{"compound": "K2Ti3O7", "space_group": "P21/m", "method": "DFT-r2SCAN", "net magnetic moment μ [μB per atom]": 0.00}
{"compound": "K3SiS3", "space_group": "C2/m, monoclinic", "method": "DFT-HSE06", "calculated band gap Eg [eV]": 3.85}